DFT results

Task: estimate the r²SCAN+rVV10 result for CF$_{4}$ adsorbed on hydroxylated m-HfO$_{2}$(001), 7.6 bridging OH nm⁻² (coverage 0.95 per nm², intact).
Answer: min. nonbonded d(F···Hf), F in adsorbate, Hf in surface 3.10 Å and largest C-F bond length change, adsorbed minus free molecule 0.020 Å